Simulation summary

1. trinickel silicide in Pm-3m, interstitial Cl diffusion, at the energy maximum along the 3D migration pathway, 4 Ni and 1 Si around Cl, host Ni pushed off regular sites: r2SCAN meta-GGA closest Cl-Ni contact 1.98 angstrom, closest Cl-Si contact 2.34 angstrom, off-centre distance of chlorine from the closest ideal nickel site (vacated) 1.29 angstrom, Cl jump distance 0.97 angstrom